Calculated properties

wurtzite BeTe, +2.4% biaxial strain in the (0001) plane
functional: GFN1-xTB (tight binding)
average volume per atom: 22.3 Å3/atom

V4GePN2 (P-6m2)
functional: GGA-PBEsol
average volume per atom: 11.0 Å3/atom

AlGa2PSb2 (P3m1)
functional: GGA-PBEsol
average volume per atom: 25.7 Å3/atom

Ba2YO3F (P4/nmm)
functional: SevenNet-l3i5 (machine-learned potential)
average volume per atom: 19.4 Å3/atom

Ru5GeSi4 (P4/mmm)
functional: TM
average volume per atom: 12.6 Å3/atom

ZnCdMg2O4 (P-42m)
functional: PBEsol+U
average volume per atom: 12.8 Å3/atom

Cu3Co2Pt (P-6m2)
functional: r²SCAN
average volume per atom: 12.3 Å3/atom

Mg5ZnSSe2Te3 (Pm)
functional: MACE-MPA-0 (machine-learned potential)
average volume per atom: 29.2 Å3/atom